Simulation summary

compound	space group	theory	remark	energy relative to the composition-weighted average of SrAuP and SrAuAs in their Cmc21 forms [meV atom⁻¹]
Sr4Au4AsP3	Imm2	HISS	doubtful: it includes the strain energy of another functional's geometry	1.166